Rb₂SnCl₆(111) with a Fe(111) overlayer
functional: r2SCAN+rVV10 with HSE06 band edges
remark: this method failed a lab check: a barrier's change between two metals on one substrate
Φ_Bn: -0.311 eV
Φ_Bp: 4.09 eV